Simulation summary

formula & system & functional & remark & result \\
\hline
vitreous As2Se3 & one HF molecule, guest stationary in the most stable position of one cell, its centre 2.92 Å from the nearest atom of the empty glass, nearest guest–host pair H–Se at 2.23 Å & r²SCAN+rVV10 & a learned potential made the glass & Bader charge of the molecule -0.10 e; bond length in the molecule 0.960 Å; largest displacement of an atom of the glass 0.22 Å; strain energy of the glass 0.03 eV \\
vitreous In2O3 & one H2O molecule, guest stationary in the most stable position of one cell, its centre 2.3 Å from the nearest atom of the empty glass, nearest guest–host pair H–O at 1.50 Å & r²SCAN+rVV10 & a learned potential made the glass; for the intact gas, which may also react with the glass; the energy may include a settling of the glass & Bader charge of the molecule -0.02 e; longest bond length in the molecule 1.039 Å; largest displacement of an atom of the glass 0.35 Å; strain energy of the glass 0.52 eV \\